First-principles data

| crystal | system | theory | TS bond length of the In–C bond that is cleaved [angstrom] | lower limit of the transition-state imaginary frequency [cm^-1] |
|---|---|---|---|---|
| O-precovered W(110) (0.5 ML, 3-fold hollows, 2×1 overlayer) | reaction InMe3 → InMe2* + Me* (dissociative adsorption), surface supercell of 1.13 nm² | r2SCAN+rVV10 | 2.23 | 28 |